DFT results

RhCu2 in C2/m by DFT-PBEsol → DOS near EF (about ±0.2 eV) 1.266 states/eV per atom, modulus of rigidity (Hill average) 60.25 GPa, E_VRH 164.5 GPa, Poisson's ratio (Voigt–Reuss–Hill average) 0.365, polycrystalline longitudinal sound velocity 5.215 km s⁻¹, shear sound speed (polycrystalline) 2.403 km s⁻¹